At the optB88-vdW level, TaMoCo4 [F-43m] shows a volume per atom of 12 Å³ per atom.
According to LDA, BaSrPdAg [Amm2] (+2% equibiaxial strain in (001)) has a volume per atom of 29 Å³ per atom.
At the PBEsol level, K2Ag2Cd2SeS3 [P1] shows a volume per atom of 26 Å³ per atom.
At the LDA level, AgCuAl2Te4 [I-42m] shows a volume per atom of 27 Å³ per atom.